First-principles data

formula; space group; functional; remark; heat of formation [eV atom⁻¹]
AuCu₂Pd₅; I4/mmm; rev-vdW-DF2; doubtful: it includes the strain energy of another functional's geometry; -0.1
AgCuPt₄Ti₄; Pmm2; MACE-MPA-0 (machine-learned potential); -; -0.6
Cs4SnPbSb4; I222; GGA-PBEsol; -; -0.3
Au₂MgSe₄Si; Pmn2₁; HSE; -; -0.5
Cl₃F₃O₂W₂; Pm; HSE; doubtful: it includes the strain energy of another functional's geometry; -1.8
C₄TaTi₇; R3m; TM; -; -0.7
ordered In₀.₂Al₀.₈N; R3m; MS0; -; -1.1
ordered YCl₁.₅I₁.₅; P6̄; GGA-PBEsol; -; -2.0
La₂Nb₃Ru₆Ta; I4mm; PET-OMat-S (machine-learned potential); -; -0.2
Sr2InBiO6; C2/m; r²SCAN; -; -2.1
CGaOY; R3̄m; SOGGA; -; -1.4
CoPdSi2; Pmc21; optB86b-vdW; -; -0.5